Calculated properties

[transition-state theory on PBEsol with r2SCAN+rVV10's prefactor] isolated Ir adatom at an Sn-alloyed A-type step edge on Ir(111) (Sn in alternate edge sites) (remark: the same calculation in r2SCAN+rVV10 missed its lab check on barriers; the adatom is metastable, as it's lower once it enters or rearranges the surface; the added element's arrangement is assumed): rate constant k(25 °C) per path for hops along the step's lower edge = 1.3e-08 s⁻¹, rate constant k(100 °C) per path for hops along the step's lower edge = 0.00017 s⁻¹, rate constant k(250 °C) per path for hops along the step's lower edge = 8.6 s⁻¹, rate constant k(400 °C) per path for hops along the step's lower edge = 3400 s⁻¹
[r2SCAN on r2SCAN+rVV10 geometries] bare α-Al₂O₃ (0001) substrate, surface Al atom (bonded to 6 O; 0.7 Å below the adsorbate-free surface's top heavy atom) beside the adsorbed product of the step SiMe3(NMe2) → SiMe3* + NMe2*, coverage = 0.73/nm2 (remark: the product may have lower forms): Bader charge on Al in the ground state = 2.49 e, Q_Bader of Al (final state, incl. core-hole charge) = 2.92 e